Nb8As7P (P1)
functional: DFT-PBEsol
remark: doubtful: it includes the strain energy of another functional's geometry
enthalpy of mixing ΔH_mix from the I41md end members NbP and NbAs: 3.342 meV atom⁻¹

ordered NbAs0.25P0.75 (P1)
functional: DFT-PBE
enthalpy of mixing ΔH_mix from the I41md end members NbP and NbAs: 11.59 meV atom⁻¹